ordered MgSn0.5Ge0.5P2 in I-4 by PBEsol -> E_f -0.29 eV per atom
Cd3Sn2SeTe4 in R-3m by r²SCAN+rVV10 -> E_f -0.39 eV per atom
In2SnAu in Pm by N12 -> E_f -0.07 eV per atom
Zn2MgSe3 in P-4m2 by r2SCAN -> E_f -1.05 eV per atom
BaCd2F6 in Immm by optB88-vdW -> E_f -2.97 eV per atom
Al4In2N5As in Cm by SOGGA11 -> E_f -0.61 eV per atom
RbAu3S2 in P-3m1 by PBEsol+D3(BJ) (remark: doubtful: it relaxed to a cell whose proportions differ from the given one's by over 8%) -> E_f -0.38 eV per atom
SrPd2P2 in I4/mmm by PBEsol -> E_f -0.90 eV per atom
ordered SnSe0.25Te0.75 in Pmmm by MACE-MPA-0 (machine-learned potential) -> E_f -0.33 eV per atom
ordered Ta2.5Nb0.5Si2 in P4/m by HSE06 -> E_f -0.68 eV per atom
Zr3PtAl3Si2 in P-62m by vdW-DF3-opt1 -> E_f -0.81 eV per atom
Al3In3P2Sb4 in P3m1 by PBEsol -> E_f -0.12 eV per atom
Re3S5Se in P3m1 by HSE06+D3(BJ) -> E_f -0.36 eV per atom
Cu2MgSiSe4 in I-42m by BEEF-vdW -> E_f -0.53 eV per atom
SnPdSc in F-43m by LDA -> E_f -0.88 eV per atom
Ca2CN2I2 in C2/m by r2SCAN -> E_f -1.47 eV per atom
TaZn2N3 in Cmc21 by r2SCAN -> E_f -0.69 eV per atom
Fe2Pt3Co in C2/m by PBEsol -> E_f -0.17 eV per atom
Sr3P2 in C2/m by LDA (remark: doubtful: it includes the strain energy of another functional's geometry) -> E_f -1.10 eV per atom [observed: Sr3P2 (phase not stated): formation enthalpy -152 kcal/mol (298 K)]
Ru2Ga2Ge in P-3m1 by r2SCAN -> E_f -0.21 eV per atom
Bi2PtNi in P-3m1 by SevenNet-0 (machine-learned potential) -> E_f -0.17 eV per atom
ordered In1.5Ga0.5S1.5Se1.5 in R3 by HSE06 -> E_f -0.56 eV per atom
BaLaAg2Zn2 in P-3m1 by HSE06 -> E_f -0.29 eV per atom
ZnCd2S2Se in Imm2 by SCAN+rVV10 -> E_f -0.79 eV per atom